Computed values

tetragonal ZrTiS₄ (space group P4̄m2), at 8 GPa; LDA; change in volume -6.326 %
C11b TaNi₂, at 15 GPa; PBEsol; change in volume -5.470 %
trigonal Ge₅C₇ (space group P3m1), at 4 GPa; rVV10; change in volume -3.463 %
BiScO3 (space group P4mm), at 16 GPa; PBEsol; change in volume -13.23 %
chalcopyrite CGSe, at 4 GPa; PBEsol; change in volume -4.878 %
trigonal SnReSe₄ (space group P3̄m1), at 1 GPa; rev-vdW-DF2; change in volume -2.461 %
trigonal Cu₂InGaO₄ (space group P3̄m1), at 12 GPa; PBEsol; change in volume -7.334 %
hexagonal Ni₂Ge (dinickel germanide) (space group P6₃/mmc), at 3 GPa; PBEsol; change in volume -1.441 %
1T-stannic sulfide, at 3 GPa; PBE+D3(BJ); change in volume -7.344 %
InN (indium mononitride), at 4.5 GPa; PBEsol; change in volume -3.036 %
Be3AlPBi2 (space group P-6m2), at 8 GPa; PBE; change in volume -10.24 %
trigonal Ga₃AlN₂As₂ (space group P3m1), at 2.5 GPa; PBE; change in volume -2.719 %